Simulation summary

Within r²SCAN+rVV10//rev-vdW-DF2, the reaction Ru(chd)(CO)3* → Ru(CO)3* + chd* on Al-terminated RuAl(100) precovered with 1.9 CH3CH(CH2)CH3 per nm² (1.61 nm² cell, chd: 1,3-cyclohexadiene) (remark: the same calculation in rev-vdW-DF2 missed its lab check on clean surfaces' barriers; a lower path may have been missed; any barrier to entering the layer is left out; DFT didn't follow the whole path) is found to have an energy of the activated complex relative to the reactant in the gas phase of -0.70 eV.
Within RPBE//r²SCAN+rVV10, the etch step COF2(g) → COF (on 1 La and 1 O) + F (on 3 La), with the surface's La-O formed (COF2 breaking its C-F bond) on bare hexagonal La2O3(0001) (1.20 nm² cell) (remark: not checked against measurements; the adsorbed state is a chemically bound adduct; the path starts from an adduct) is found to have an E_ads = E(surface + reactant) − E(surface) − E(reactant) of -0.89 eV.
Within PBEsol at r²SCAN's lattice, a complex of a boron substitutional on magnesium and a titanium substitutional on magnesium in B1 magnesium oxide (defect charge -1, Cs point symmetry) is found to have a d(B–O) at the defect of 1.394 angstrom.
Within r²SCAN+rVV10, the band of the antisymmetric Hf-O stretch of OH bonded to two Hf (mixed with the symmetric Hf-O stretch of OH bonded to two Hf; 2 modes per cell) at the reacting site before the step O-H* + HfCl4 → O-HfCl3* + HCl on hydroxylated monoclinic HfO2(001), with 7.6 bridging OH per nm² (1.1 nm² cell) (remark: such values missed their lab check in r2SCAN+rVV10; less sure, as it couples to atoms that were held) is found to have a harmonic band position averaged over modes with intensities as weights of 522 cm^-1.